Simulation summary

1. Cd3HgSeS3 in Amm2: PBEsol+D3 (remark: doubtful: it includes the strain energy of another functional's geometry) mixing energy relative to Cd3HgS4 and Cd3HgSe4 in the Amm2 structure 1.848 meV/atom
2. TiNiCu2 in No. 11: r2SCAN+rVV10 formation energy per atom -0.14 eV per atom
3. Ge2Sb2Se5 in No. 164: r2SCAN direction-averaged hole mass m_h (harmonic mean) 0.191 mₑ
4. Ta2NbMo9 in No. 71: PET-OMAD-S (machine-learned potential) v_t (polycrystal) 2.689 km/s, Debye temperature derived from elastic moduli 358.4 K
5. MgRuRhSi in No. 216, (110) surface, 10.5-Å-thick slab: HSE06 WF 4.26 eV
6. Ta2Co6B in No. 225, (111) surface, 4.2-Å-thick slab: PBEsol electronic DOS in a window of about ±0.2 eV centered on the Fermi energy 0.927 states/eV per atom, spin polarization near the Fermi level -54.50 %, maximum site-projected spin moment 0.615 μ_B
7. Mg2VRh5B2 in No. 127, Fe on the vanadium site, substitution level 1/4: HSE06 electronic DOS in a window of about ±0.4 eV centered on the Fermi energy 0.196 states/eV per atom, spin polarization near the Fermi level 13.80 %, M_tot per cell 5.931 μ_B, maximum site-projected spin moment 3.709 μ_B
8. ZrRhAu in I4mm: r2SCAN formation energy per atom -0.73 eV per atom
9. Sc2SbTe in No. 123, S on the Te site, substitution level 1/8: r2SCAN+SOC (remark: doubtful: it includes the strain energy of another functional's geometry) substitutional energy -1.43 eV
10. Ti4CO5 in No. 2, neutral O vacancy (site 1 of 3), 30-atom cell, chemical potentials of the pure elements: WC (remark: doubtful: it includes the strain energy of another functional's geometry) formation energy E_f 5.51 eV
11. RbGeBr2I in No. 11, Te on the I site, substitution level 1/6: MVS calculated HOMO-LUMO gap 0.000 eV
12. PtNi2Si4 in R-3m, (11-20) surface, 7.3 Å film: LDA WF 5.01 eV
13. HfTiN in No. 12: PBEsol electronic DOS in a window of about ±0.2 eV centered on the Fermi energy 0.671 states/eV per atom, isotropic shear modulus μ (Hill approximation) 92.47 GPa, VRH-averaged elastic modulus E 237.6 GPa, Poisson's ratio (Voigt–Reuss–Hill average) 0.284, longitudinal sound velocity v_l (polycrystalline) 5.611 km/s, v_t (polycrystal) 3.079 km/s
14. Cd3Zn3TeS3Se2 in No. 8: PET-OMat-S (machine-learned potential) bulk elastic modulus 51 GPa
15. Pt4SSe5Te2 in No. 156, As on the Se site (site 1 of 5), substitution level 1/15: r2SCAN+SOC electronic DOS in a window of about ±0.4 eV centered on the Fermi energy 0.261 states/eV per atom
16. La2AgAl7 in No. 99, neutral La vacancy (next to 16 Al), supercell of 40 atoms: rev-vdW-DF2 electronic DOS in a window of about ±0.4 eV centered on the Fermi energy 0.351 states/eV per atom